Computed values

Task: estimate the r2SCAN meta-GGA result for LiAc2TcO6 (#14).
Answer: electron effective mass m* 6.20 m0

Task: estimate the r2SCAN+U result for Co3Mn5O16 (#8).
Answer: electron effective mass m* 7.30 m0